BeCd3Te4 (I-42m) by HSE06 => formation energy from the elements -0.6 eV/atom
Zr3Se (I-4) by LDA (remark: doubtful: it includes the strain energy of another functional's geometry) => formation energy from the elements -0.8 eV/atom
Hf2Ti2SnS10 (C2/m), sheet, layer count 1 by rVV10 => formation energy from the elements -1.2 eV/atom
Au3Sn2Sb (C2/c) by MS-B86bl (remark: doubtful: it includes the strain energy of another functional's geometry) => formation energy from the elements -0.2 eV/atom
Zr4Cu4SiGe3As4 (I-42m) by SOGGA => formation energy from the elements -0.7 eV/atom
Mo3Al2C (P4132) by MS0 (remark: doubtful: it includes the strain energy of another functional's geometry) => formation energy from the elements -0.1 eV/atom
Y3Pt2Ni (P4/mmm) by r2SCAN => formation energy from the elements -1.0 eV/atom
Au2SeCl2 (P-1) by HSE06 (remark: doubtful: it includes the strain energy of another functional's geometry) => formation energy from the elements -0.2 eV/atom